Calculated properties

Calculations on a substitutional As impurity at the S site in Cd2SSe [P4/mmm] (25% As doping) with MS2 (remark: doubtful) yield an average DOS within approximately ±0.4 eV of the Fermi level of 0.273 states/eV per atom.

With PW91, we obtain for TaNb2N3 [Amm2] an average DOS within approximately ±0.4 eV of the Fermi level of 0.108 states/eV per atom.

Calculations on Hf2MoSiC4 [P3m1] with DFT (PBEsol) yield an average DOS within approximately ±0.4 eV of the Fermi level of 0.280 states/eV per atom.

Calculations on a substitutional P impurity at the Se site in ullmannite-type PdSbSe (sublattice concentration 1/8) with PW91 yield an average DOS within approximately ±0.4 eV of the Fermi level of 0.397 states/eV per atom.

Calculations on a substitutional Se impurity at the S site (next to 1 Ta and 2 W) in a sheet of TaWMoS6 (sublattice concentration 1/30) with DFT (r2SCAN) yield an average DOS within approximately ±0.4 eV of the Fermi level of 0.267 states/eV per atom.

With DFT (PBEsol), we obtain for TaB2 [Cmmm] an average DOS within approximately ±0.4 eV of the Fermi level of 0.330 states/eV per atom.

With PW91, we obtain for Nb4N3 [Fmmm] an average DOS within approximately ±0.4 eV of the Fermi level of 0.385 states/eV per atom.

Calculations on Cu substituting for Pt in MnFe3Pt2Ni2 [Pmmm] (1 in 8) with DFT (PBEsol) yield an average DOS within approximately ±0.4 eV of the Fermi level of 1.118 states/eV per atom, a spin polarisation near the Fermi level of -29.87 %, a total magnetization of the cell of 52.14 Bohr magnetons and a maximum spin magnetic moment on a single atom of 2.917 Bohr magnetons.

With DFT (PBE), we obtain for Ta2SiC [P4/mmm] an average DOS within approximately ±0.4 eV of the Fermi level of 0.461 states/eV per atom, a Hill shear modulus of 115.7 GPa, a Hill Young's modulus EH of 293.7 GPa, a TaC–TaSi mixing energy (Fm-3m endmembers as reference) of 444.4 meV atom⁻¹, a ν (Hill average) of 0.269 and a longitudinal acoustic velocity (polycrystalline average) of 5.572 km/s.

With r²SCAN+rVV10, we obtain for Sn2S2SeTe [P3m1] ((0001) biaxial strain ε∥ = -0.75%, ordered-cell indexing) an average DOS within approximately ±0.4 eV of the Fermi level of 0.233 states/eV per atom.

Calculations on a substitutional vanadium impurity at the Sn site in CdSnTe3 [R3m] (sublattice concentration 1/7) with DFT (r2SCAN) yield an average DOS within approximately ±0.4 eV of the Fermi level of 0.538 states/eV per atom, a spin polarisation near the Fermi level of -0.69 %, a total magnetization of the cell of 2.171 Bohr magnetons and a maximum spin magnetic moment on a single atom of 1.974 Bohr magnetons.

Calculations on neutral antisite Al on the Ga sublattice (site 1 of 3) in AlGa3N2P2 [P3m1] (biaxially strained by +2.4% in the (0001) plane, cell of 32 atoms) with DFT-LDA yield an average DOS within approximately ±0.4 eV of the Fermi level of 0.071 states/eV per atom.